Within DD-RSH-CAM, O in an interstitial position in zinc-blende ZnS is found to have a distance from the O atom to its nearest neighbour, S (charge +1) of 1.53 Å, a distance from the O atom to its nearest neighbour, S (charge 0) of 1.57 Å and a distance from the O atom to its nearest neighbour, Zn (charge -2) of 1.96 Å.